Simulation summary

SiGe7 (Pmm2), +1% equibiaxial strain in (001) by mBJ -> theoretical smallest direct gap 0.441 eV
Ge2SbGaTe5 (P3m1) by rev-vdW-DF2 -> volume 28 Å³/atom
cubic SrCl2, +1% equibiaxial strain in (001) by r2SCAN+D3(BJ)-ATM -> mean electron mass 0.40 m_e
MoSiO4 (Cmmm), same cell size and shape as MoGeO4 by DFT (LDA) -> theoretical band gap 0.0 eV
Ti3Ta5C4 (P3m1), ε = -1.5% along [0001], all other strain components zero by DFT-PBEsol -> energy relative to the unstrained cell 4.319 meV/atom, uniaxial stress, positive in tension -6.496 GPa
α-Ge3N4 by PET-OMat-S (machine-learned potential) -> lowest optical phonon at the zone centre (negative if imaginary) 108.8 cm⁻¹
ScAuH2F2 (R3m), pressurized to 3 GPa by vdW-DF-cx -> volume 12 Å³/atom
PbGe9 (Cm) by PET-OMAD-S (machine-learned potential) -> bulk modulus 57 GPa